A neutral missing Ba atom (V_Ba) (site 1 of 2) in barium ruthenium aluminum oxide Ba₂RuAlO₆ (R3̄m) (40-atom cell, from the pure elements) was studied in MACE-MPA-0 (machine-learned potential) (remark: not the ground state), where its formation energy E_f equals 6.8 eV.

Within TASK, a (010)-oriented surface of LaYNiCu intermetallic (Amm2) (7.5 Å film) is found to have a vacuum work function of 2.5 eV.

Within r²SCAN, Hf₃ZnGa₃ intermetallic (C2/m) is found to have an E_f of -0.5 eV/atom.

A (100)-oriented surface of Pd₂CuIn intermetallic (I4/mmm) (10.1 Å film) was studied in GGA-PBEsol, where its surface energy per unit area equals 1.6 J/m².